Crystal & Space group & Case & Method & Remark & Result \\
\hline
(Mg, Zr)-codoped w-Al$_{0.75}$Sc$_{0.25}$N with Mg on 2.08% and Zr on 2.08% of cation sites & - & zero stress, single Al$_{34}$Sc$_{12}$ZrMgN$_{48}$ SQS, monodomain state & HSE06 & the same calculation in r2SCAN+rVV10 missed its lab check & piezoelectric charge coefficient (d33) 15.9 pm/V; piezoelectric charge coefficient (d31) -5.9 pm/V; piezoelectric charge coefficient (d15) -2.6 pm/V; clamped-film piezoelectric coefficient d33,f along c 9.54 pm/V \\
the gas-phase dissociation SnH2Et⁻ → SnH2⁻ + C2H5 & - & - & ωB97M-V//ωB97X-D3(BJ) & not checked against measurements & ΔE of dissociation at 0 K 2.15 eV \\
gas-phase dissociation MoO2Cl(OiPr) → MoO2(OiPr) + Cl & - & - & B2GP-PLYP-D3(BJ)//ωB97X-D3(BJ) & not checked against measurements & bond dissociation energy (BDE) at 0 K 4.46 eV \\
Rh & Fm$\bar{3}$m, No. 225 & self-supporting film (orientation (111), thickness 1.32 nm), thickness 6 ML, temperature 300 K, current direction [1$\bar{2}$1] & PBEsol + non-self-consistent spin-orbit coupling on rescaled r2SCAN geometries & not checked against measurements; functionals differ widely on its moments & ballistic Landauer conductance per width 31.2 G₀/nm; conductance per unit cross-section in the ballistic limit 1.84 ×10¹⁵ S/m²; bulk-normalized ballistic conductance per area 0.810; σ/σ$_{bulk}$ (same constant τ) 0.635 \\
gaseous RhOI2 & - & name: diiodooxorhodium & binary-encounter-Bethe (BEB) theory on Hartree-Fock orbitals with an ωB97M-V threshold & not checked against measurements; Hartree-Fock's electronic state may differ from DFT's & total cross section for ionization by electron impact at 70 eV 15.1 Å²; total cross section for ionization by electron impact at 100 eV 14.3 Å²; total cross section for ionization by electron impact at 200 eV 11.1 Å²; total cross section for ionization by electron impact at 500 eV 6.50 Å²; total cross section for ionization by electron impact at 1000 eV 3.93 Å² \\
NH2 adsorbed on bare rutile TiO2(110) & - & coverage 0.87 per nm², intact & r2SCAN+rVV10 & not checked against measurements; depends on the slab's thickness & adsorption energy (negative if bound) -1.26 eV \\
clean RuAl(110) & - & Si atom (bonded to 4 Cl) of intact adsorbed SiCl4, θ = 1.00 nm⁻² & r2SCAN ΔSCF on r2SCAN+rVV10 geometries & not checked against measurements; at best metastable, as a reacted form is lower & Si 2p3/2 BE shift from Si with 4 bonded Cl neighbors in SiCl$_4$ vapor (WF of the adsorbate-free surface added) -1.98 eV; initial-state Si 2p3/2 CLS vs Si bonded to 4 Cl in SiCl$_4$(g), after adding Φ of the adsorbate-free surface 0.83 eV; screening contribution to the Si 2p3/2 binding energy shift with respect to Si bound to 4 Cl in gaseous SiCl$_4$, with the work function of the adsorbate-free surface added -2.81 eV \\
2H-MoSe2 (P63/mmc) with As on 1% of the Se sites (3.2×10²⁰ cm⁻³) & - & bulk layered crystal, periodic array of neutral dopants, at the undoped r2SCAN+rVV10 lattice, no spin-orbit coupling & LAK on r2SCAN+rVV10 geometries & not checked against measurements & Fermi level depth below the valence band maximum (undoped host, rigid-band approximation, same hole concentration) 0.182 eV; DOS(E$_F$) of the pristine host under equivalent rigid-band hole doping 2.7e+21 per eV per cm³ \\
the reaction SiHCl* → SiCl* + H* on Si-terminated CoSi2(111) & - & - & rev-vdW-DF2 & this method missed its lab check & activation energy from the adsorbed reactant 0.88 eV \\
TaAs & I41md & free-standing 0.67 nm thick (112) film, 6 atomic layers, unlike faces with the top one Ta-terminated, 300 K, current along [11-1] & PBEsol on rescaled r2SCAN geometries & not checked against measurements; functionals differ widely on its moments; very sensitive to the Fermi level & ballistic Landauer conductance per width 2.02 G₀/nm; conductance per unit cross-section in the ballistic limit 0.233 ×10¹⁵ S/m²; bulk-normalized ballistic conductance per area 9.35; σ/σ$_{bulk}$ (same constant τ) 4.84 \\
reduced-density amorphous InGaZnO$_4$ (ρ = 5.24 g cm⁻³) & - & O atom (bonded to 1 In, 1 Ga and 2 Zn; to 1 In, 1 Ga and 1 Zn without the defect; 3.48 Å from the defect) at interstitial H (charge -1; as a hydroxyl; nearest metals Zn at 2.7 Å, In at 2.7 Å, Ga at 3.0 Å, Ga at 3.1 Å and In at 3.2 Å) & r2SCAN & not checked against measurements; a learned potential made the glass; metals trap two of the electrons, and in HSE06 such forms are almost never as stable as charge +1; includes a lasting rearrangement of the glass; without the cell's charged background, about 0.2 eV higher per unit of positive charge; with the core hole its sign may differ & O 1s binding energy shift in the initial-state approximation, relative to the O mean in the pristine film 0.04 eV; defect-induced initial-state shift in the O 1s binding energy of the same atom 0.02 eV \\
gaseous GaH(OH2) & - & name: aquahydridogallium & CCSD(T)//ωB97X-D3(BJ) & not checked against measurements & ionisation energy (vertical) 7.75 eV; adiabatic ionization energy 7.41 eV; adiabatic electron affinity EA_ad (anion fragments into a weakly bound complex) 0.28 eV; negative-ion vertical detachment energy (ion made up of loosely held fragments) 0.50 eV \\
amorphous mixed oxide of indium, gallium and zinc in the atomic proportions 4:1:1 & - & O atom (bonded to 2 In, 1 Ga and 1 Zn; 3.93 Å from the defect) at an O vacancy holding two H (charge 0; as two H on metals; the missing O was bonded to 3 In and 1 Zn; nearest metals In at 2.1 Å, In at 2.1 Å, In at 2.1 Å, In at 3.3 Å and In at 3.8 Å) & r2SCAN & not checked against measurements; a learned potential made the glass; includes a lasting rearrangement of the glass; with the core hole its sign may differ & O 1s binding energy shift in the initial-state approximation, relative to the O mean in the pristine film -0.06 eV; defect-induced initial-state shift in the O 1s binding energy of the same atom 0.01 eV \\
H$_2$O adsorbed on the Mo(110) surface precovered with 6.2 × 10^14 Br atoms/cm² & - & slab cell with a surface area of 1.12 nm² & rev-vdW-DF2 & - & d(O_ads–Mo_surf), shortest 2.33 angstrom; intramolecular O–H bond length of the adsorbed species 0.98 angstrom \\
a 6-atom W cluster on TiN(111), with a full layer of O in the places of the next N, and H on one O in three & - & lowest form found, unreacted with the surface & PBEsol & the same calculation in r2SCAN+rVV10 missed its lab check; a larger cell may hold a lower, longer shape; rests on an intact structure that is metastable against reacting with the surface; an idealized termination & binding energy per atom relative to isolated adatoms (positive = bound) 2.38 eV; adatom detachment energy (one atom, final state an isolated adatom) 3.97 eV; energy per atom relative to the bulk metal 3.10 eV; per-atom atomisation energy of the adsorbed cluster into gas-phase atoms, leaving the clean slab 6.04 eV; binding energy relative to separate adsorbed clusters of 4 and 2 atoms (positive if bound) 7.37 eV; binding energy relative to separate adsorbed clusters of 3 and 3 atoms (positive if bound) 7.40 eV \\
CF2 adsorbed on α-cristobalite SiO2(101) with 4.9 F per nm² & - & coverage 0.61 per nm², intact & r2SCAN+rVV10 & at best metastable, as a reacted form is lower in r2SCAN+rVV10 & surface distortion energy 0.01 eV; adsorbate deformation energy 0.00 eV; ΔE$_{int}$ of the deformed adsorbate and slab -0.26 eV; dispersion component of the adsorption energy from the nonlocal correlation functional -0.11 eV; change in vibrational zero-point energy (ZPE) due to adsorption 0.02 eV; maximum harmonic frequency of the adsorbate 1230 1/cm \\
the first transition state in the aqueous cleavage of the Si-Si bond of Si(OSiH3)(SiH3)(OH)-SiH3 (a cluster model of silicon with oxygen) by water & - & 3 further explicit waters, in pure water, associative path; at this point: Si-O forms and 2 H transfers & ωB97M-V/SMD//B3LYP-D4 & - & Si–Si(leaving group) Wiberg bond index 0.90; charge of the central Si in Knizia's intrinsic atomic orbital scheme 1.11 e; IAO charge q(Si) of the leaving atom 0.29 e; Wiberg bond order of the Si–O bond being formed 0.48 \\
isolated Mo⁰–Bi⁰ atom pair & - & state: lowest found, energy reference: free atoms & scalar-relativistic ωB97M-V & not checked against measurements & energy relative to the separated atoms at R = 0.4 Å 7927.5 eV; energy relative to the separated atoms at R = 0.45 Å 5545.5 eV; energy relative to the separated atoms at R = 0.5 Å 3988.7 eV; energy relative to the separated atoms at R = 0.6 Å 2216.6 eV; energy relative to the separated atoms at R = 0.7 Å 1294.9 eV; energy relative to the separated atoms at R = 0.8 Å 771.7 eV \\
Pt_5 cluster on 1L-WSe$_2$ & - & minimum-energy surface-parallel geometry & r2SCAN+rVV10 & the flat form may be barely stable, or a saddle & minimum Pt–Pt distance within the cluster 2.53 angstrom; shortest adsorbate–Se(surface) distance 2.34 angstrom; Q$_{Bader}$ of the cluster -0.41 e; Hirshfeld net spin population N↑ − N↓ of the cluster 1.4 μ_B; adhesion energy relative to the free cluster frozen in its supported geometry (positive = bound) 3.32 eV \\
amorphous Al2O3 with 7.2 OH per nm² & - & reaction Mo(CO)6 → Mo(CO)5* + CO at a full inhibitor layer of methanethiol (bound by MeSH + OH* → CH3S* + H2O; 4.5 per nm²), less one molecule per cell,, 1.11 nm² cell & rev-vdW-DF2//r2SCAN+rVV10 & not checked against measurements; one patch of a glass that a learned potential made; the slab has a lower form & overall energy change of reaction from isolated reactants to isolated products 0.94 eV \\
clean Cu(111) & - & reaction HfCp(NMe2)3 → C11H22HfN3* + H* (by C-H scission; HfCp(NMe2)3 = (cyclopentadienyl)tris(dimethylamido)hafnium) at a full inhibitor layer of pyrrole (bound by pyrrole → C4H4N* + ½ H2; 4.0 per nm²), in-plane cell area 1.48 nm² & rev-vdW-DF2//r2SCAN+rVV10 & not checked against measurements; a product has no bond to the surface, and might desorb; the inhibitors move aside, over an unknown barrier & reaction energy before product desorption, relative to the separated reactants -0.29 eV \\
Si & Fd$\bar{3}$m, No. 227 & decohesion between adjacent (211) planes, cut within an atomic layer, leaving some of its atoms on each side & r2SCAN+rVV10 on r2SCAN geometries & not checked against measurements; this cut was chosen for its relaxed work, and a flat one may break fewer bonds & ideal work of separation W$_{sep}$ to create two unrelaxed surfaces 4.49 J/m2; ideal cleavage strength (rigid separation, estimated at the opening where the r2SCAN stress peaks) 26.0 GPa \\
Ta$_2$Si & I4/mcm, No. 140 & randomly located tantalum vacancy defects (V_Ta), 9% of Ta sites, equivalent to 6.2 per 100 total lattice sites & PBEsol & - & ρ 12.8 g/cm³; (V − V$_{perfect}$)/V$_{perfect}$ at equal number of lattice sites (uncertainty ≥ 0.5 pp) -2.0 % \\
(Zn, V)-codoped w-AlN with Zn on 25% and V on 12.5% of cation sites & - & 0 GPa, Al$_{30}$Zn$_{12}$V$_6$N$_{48}$ quasirandom supercell, single configuration & r2SCAN+rVV10 & - & mass density 4.108 g/cm³ \\
monoclinic HfO2 & P21/c & Ag on Hf's site, with the pure elements as reservoirs & r2SCAN with HSE06 band edges & not checked against measurements & formation energy for E$_F$ in the middle of the band gap 11.13 eV; ground-state defect charge for E$_F$ − E$_V$ = E$_g$/2 -2 e \\
interstitial H near the interface of amorphous Al2O3 on amorphous InGa3Zn2O8 & - & 0.6 Å into the amorphous InGa3Zn2O8 from interface 1, bonded to 1 O at charge +1, bonded to 1 Ga + 1 Zn at charge -1 & HSE06 & one site in one model; one charge is only metastable; its depth differs with its charge; this method missed its lab check & thermodynamic charge-state transition energy (+1/-1) measured from the valence band top of amorphous InGa$_3$Zn$_2$O$_8$ 3.92 eV; energy from the +1/-1 transition level up to the amorphous InGa$_3$Zn$_2$O$_8$ CBM -1.06 eV; thermodynamic charge-state transition energy (+1/-1) measured from the valence band top of amorphous Al$_2$O$_3$ 3.66 eV; energy from the +1/-1 transition level up to the amorphous Al$_2$O$_3$ CBM 1.78 eV \\
clean Ru(0001) & - & O atom (in CO; bonded to C) of reacted CoCp(CO)2 (split into C6H5CoO (on Ru) and CO (on Ru)), θ = 0.99 nm⁻² & r2SCAN ΔSCF on r2SCAN+rVV10 geometries & not checked against measurements; other products may be lower & core-level O 1s binding-energy shift (relative to O bonded to C in gaseous CoCp(CO)2, after adding the adsorbate-free surface's work function) -2.16 eV; initial-state part of the O 1s shift (relative to O bonded to C in gaseous CoCp(CO)2, after adding the adsorbate-free surface's work function) 0.39 eV; final-state (screening) part of the O 1s shift (relative to O bonded to C in gaseous CoCp(CO)2, after adding the adsorbate-free surface's work function) -2.55 eV \\
oxygen vacancy in amorphous indium–zinc oxide (In:Zn atomic ratio 1:1) & - & 162-atom supercell, sample 4 & r2SCAN & a learned potential made the glass; not checked against measurements & migration energy for long-range transport measured from the global-minimum site, charge state +2 1.36 eV \\
W native oxide (a-WO$_3$ model, OH coverage 4.1 nm⁻²) versus a-SiO$_2$ (OH coverage 4.1 nm⁻²) & - & initial uptake of tricarbonyl(trimethylenemethane)ruthenium after the inhibitor trimethoxy(propyl)silane (100 Pa; a layer with a one-molecule gap in each cell wherever it stays), gas-phase precursor at a pressure of 10 Pa & transition-state theory on HSE06-D3(BJ)//r2SCAN+rVV10 (no better than guessing on published processes) & r2SCAN+rVV10 missed its lab check on sticking probabilities; first steps on ideal surfaces, not a film's selectivity; one patch of a glass that a learned potential made; the limits are for a further step that takes 1 s or no time; the reference surface relaxed to a lower form; the slab has a lower form; this approach missed its lab check on selectivity; uptake on oxidised W is rough & lower limit of log10(uptake rate on oxidized W / uptake rate on SiO$_2$) at 150 °C -2.7; lower limit of log10(uptake rate on oxidized W / uptake rate on SiO$_2$) at 250 °C -4.7; lower limit of log10(uptake rate on oxidized W / uptake rate on SiO$_2$) at 350 °C -6.0; upper estimate of the log10 relative uptake rate, surface-oxidized W versus SiO$_2$, at 150 °C 2.2; upper estimate of the log10 relative uptake rate, surface-oxidized W versus SiO$_2$, at 250 °C 4.0; upper estimate of the log10 relative uptake rate, surface-oxidized W versus SiO$_2$, at 350 °C 5.5 \\
amorphous In2O3 & - & In atom (bonded to 6 O; 3.52 Å from the defect) at an O vacancy holding two H (charge +2; as one H on metal and a hydroxyl; the missing O was bonded to 4 In; nearest metals In at 2.0 Å, In at 2.1 Å, In at 2.7 Å, In at 2.8 Å and In at 3.8 Å) & r2SCAN & such values missed their lab check, which had only other elements; a learned potential made the glass & ¹¹⁵In NQCC (C_Q) -80 MHz; electric field gradient asymmetry parameter 0.22 \\
gas-phase dissociative electron attachment e⁻ + BMe2(OSiMe3) → BMe(OSiMe3) + CH3⁻ & - & - & r2SCAN-D4//ωB97X-D3(BJ) & not checked against measurements & thermochemical threshold at 0 K 4.11 eV \\
dissociation of Al(N(CH$_3$)$_2$)F* into AlF* and N(CH$_3$)$_2$* on Al/Ni-terminated NiAl(110) & - & - & RPBE//rev-vdW-DF2 & this method puts whole depositions too far uphill & reaction energy with each species adsorbed separately 0.91 eV \\